Calculated properties

According to band alignment (HSE06, as a correction to r2SCAN), the (110) surface plane of inverse trirutile Cr$_{2}$WO$_{6}$ (atoms: relaxed in HSE06, against: GaAs) has a barrier for electrons from GaAs by HSE06 of -1.19 eV, a barrier for holes from GaAs by HSE06 of 2.67 eV and a limiting barrier from GaAs by HSE06 of -1.19 eV. At the band alignment (HSE06, as a correction to r2SCAN) level, the (001) surface of PbHfO3 (space group Pbam) shows a barrier for electrons from GaAs by HSE06 of 2.62 eV, a barrier for holes from GaAs by HSE06 of -0.06 eV and a limiting barrier from GaAs by HSE06 at the most stable face of -0.06 eV. At the band alignment (HSE06, as a correction to r2SCAN) level, the (100) surface plane of PrLuO$_{3}$ perovskite (remark: about 0.3 eV less on a face of like energy; 4f levels left out) shows a barrier for electrons from GaAs by HSE06 of 3.53 eV. According to band alignment (HSE06, as a correction to r2SCAN), the (11-1) surface plane of Nd$_{2}$O$_{2}$(O$_{2}$) (space group C2/m, no. 12) (remark: 4f levels left out) has a barrier for electrons from GaAs by HSE06 of 2.77 eV, a barrier for holes from GaAs by HSE06 of 1.04 eV and a limiting barrier from GaAs by HSE06 at the most stable face of 1.04 eV. According to band alignment (HSE06, as a correction to r2SCAN), the (012) surface plane of BiGaO$_{3}$ (space group Pcca, no. 54) (against: GaAs) has a barrier for electrons from GaAs by HSE06 of 0.00 eV, a barrier for holes from GaAs by HSE06 of 1.73 eV and a limiting barrier from GaAs by HSE06 of 0.00 eV. At the band alignment (HSE06, as a correction to r2SCAN+rVV10) level, the (11-20) surface plane of Tl$_{2}$PbCr$_{2}$O$_{8}$ (space group R-3m, no. 166) (against: GaAs) (remark: the crystal distorts in a learned potential) shows a barrier for electrons from GaAs by HSE06 of -0.69 eV, a barrier for holes from GaAs by HSE06 of 2.18 eV and a limiting barrier from GaAs by HSE06 of -0.69 eV. At the band alignment (HSE06, as a correction to r2SCAN) level, the (120) surface of Gd2WO6 (space group P212121) shows a barrier for electrons from GaAs by HSE06 of 1.10 eV, a barrier for holes from GaAs by HSE06 of 2.50 eV and a limiting barrier from GaAs by HSE06 at the most stable face of 1.10 eV. At the band alignment (HSE06, as a correction to r2SCAN) level, the (100) surface plane of tetragonal YPO$_{4}$ shows a barrier for electrons from GaAs by HSE06 of 2.98 eV, a barrier for holes from GaAs by HSE06 of 3.51 eV and a limiting barrier from GaAs by HSE06 at the most stable face of 2.98 eV.